Simulation summary

reaction Ru(PhEt)(chd)* → Ru(cyclo[CH2CHCHCHCHCH])(PhEt)* + H* on Ru(0001) precovered with 5.0 H per nm², 1.59 nm² cell, PhEt: ethylbenzene, chd: 1,3-cyclohexadiene; harmonic transition-state theory on RPBE//rev-vdW-DF2 (remark: the search may have missed a lower arrangement of the layer; any barrier to entering the layer is left out; may be too fast, as any rise to the separated fragments isn't counted); log10 of the reaction probability per collision from the gas (300 °C, if the layer doesn't block it): -15.0